{"compound": "Co₃IrSb₄Te₄", "space_group": "R3, #146", "method": "ωB97X", "remark": "doubtful: it includes the strain energy of another functional's geometry", "alloy formation enthalpy from the P213 parent compounds IrSbTe and CoSbTe [meV atom⁻¹]": 7.871}
{"compound": "CoIr₃Sb₄Te₄", "space_group": "R3, #146", "method": "SCAN", "remark": "doubtful: it includes the strain energy of another functional's geometry", "alloy formation enthalpy from the P213 parent compounds IrSbTe and CoSbTe [meV atom⁻¹]": 5.709}